Compound	Case	Functional	Remark	Result
gaseous MoCl3(OiPr)⁻	quartet, anion of: trichloro(isopropoxo)molybdenum	ωB97X-D3(BJ)	-	zero-point vibrational energy 2.764 eV
a-InGaZnO₄ (low density, 4.75 g/cc)	O atom (neighbours Zn at 1.95 Å (which has 4 O), Zn at 2.00 Å (4 O), Zn at 2.05 Å (4 O), In at 2.06 Å (6 O)), pristine, quenched model 3, 1 eV broadening, energies calibrated against the measured ZnO peak	LAK with a full core hole on r2SCAN geometries	not checked against measurements; a learned potential made the glass	cross section at the 1st of 5 maxima in the O K-edge NEXAFS spectrum 0.89 Mb; O K-edge absorption cross section at the 2nd of 5 peaks 0.90 Mb; O K-edge XANES peak cross-section (peak 3 of 5) 0.66 Mb; O K-edge absorption cross section at the 4th of 5 peaks 0.45 Mb; O K-edge absorption cross section at the 5th of 5 peaks 0.40 Mb
MgAl₂O₄ spinel	Ba substitutional on Mg (BaMg)	r2SCAN with HSE06 band edges	-	highest stable charge state 1 e; lowest thermodynamically stable charge state 0.00 e
reaction MoF₆(gas) + 7/4 Si₂H₆(gas) ⟶ MoSi₂(solid) + 3/2 SiF₄(gas) + 21/4 H₂(gas)	-	ωB97M(2) with measured sublimation enthalpies and rev-vdW-DF2's formation energy of the solid	the same calculation in ωB97M-V missed its lab check	enthalpy of reaction at 298 K -10.36 eV
Sn-substituted 3C-SiC (F-43m) at a doping level of 1.8×10²¹ atoms/cm³ (3.7% of C lattice positions)	periodically repeated neutral dopants, lattice constants fixed at the undoped r2SCAN values, no SOC	HSE06 on r2SCAN geometries	not checked against measurements	CBM shift upon doping, with host-core alignment -0.049 eV; CBM spectral weight 93 %; fraction of the conduction band edge state on tin 5.2 %
reaction Mo((CH3)3CN)* → Mo(CH3C(CH2)(CH3)N)* + H* on Si-terminated Mo3Si(110)	-	RPBE//rev-vdW-DF2	this method puts whole depositions too far uphill	energy of reaction with all species adsorbed separately 0.84 eV
amorphous Si2N2O	reaction Si-O + NH3 → Si-NH2 + H-O of one molecule with one Si-O bond, at one 1.61 Å bond picked as typical, with the attacked Si bonded to 1 O and 3 N, and the leaving O to 2 Si at an angle of 163° to the bond	transition-state theory on r2SCAN+rVV10	not checked against measurements; a learned potential made the glass; other bonds change too; may be several orders of magnitude too high; the highest of 2 saddles; a higher saddle may lie on the way; no tunnelling or back reaction	log10 of the reaction rate per bond in s⁻¹ at 25 °C, in equilibrium with the gas at 1 bar -46.4
cubic BAs	vacancy-H pair (V_As–Hᵢ), lowest-energy structure taken separately for each charge	DD-r2SCAN	not checked against measurements	relaxation volume of the defect with charge +1, electron chemical potential at the VBM 3.3 Å^3; charge-state +1 relaxation volume, Fermi level pinned to the conduction band edge 2.2 Å^3; strain derivative of the defect formation energy, dE_f/dε, for biaxial tension in the (001) plane, q = +1, EF at the VBM -45 meV/%; strain derivative of the defect formation energy for uniaxial stress along [110] (tensile strain positive), charge state +1, EF at the VBM, minimum over defect orientations -35 meV/%; upper limit over orientations of the formation energy vs. tensile strain slope, uniaxial stress along [110], charge +1, Fermi energy at the valence band edge -10 meV/%
HfF₄(100)	reaction Hf* + 4 F* + 2 Al(CH3)3(g) → Hf vacancy + HfF2(CH3)2(g) + 2 AlF(CH3)2(g) at a top Hf atom (originally bonded to 6 F), in-plane supercell area: 1.52 nm2	r2SCAN+rVV10	this method missed its lab check on which materials etch	ΔE_overall per atom removed 4.01 eV
F⁺ fragment ion production via e⁻ + MoO₂F₂ → MoO₂F + F⁺ + 2e⁻ in the gas phase	-	r2SCAN-D4//ωB97X-D3(BJ)	not checked against measurements	0 K thermochemical threshold energy 23.32 eV
Si_Hf in a stack of (010)-oriented m-HfO₂ between (110)-oriented Mo electrodes	d = 2.9 Å from the electrode's outermost plane, interface 1, 1 Mo + 5 O coordination, 9.4×10¹³ cm^-2	r²SCAN	one site in one model; includes another atom's leaving its site; not checked against measurements	formation energy E_f with EF set by the electrode (Si and hcp Hf references) 3.27 eV
isolated neutral Li–Be diatomic system	lowest electronic state obtained, classical binary collision, repulsive part of the potential only, energy in the centre-of-mass frame	scalar-relativistic LDA	not checked against measurements	σMT(E = 100 eV) 0.680 Å²; σMT(E = 300 eV) 0.266 Å²; σMT(E = 1000 eV) 0.0687 Å²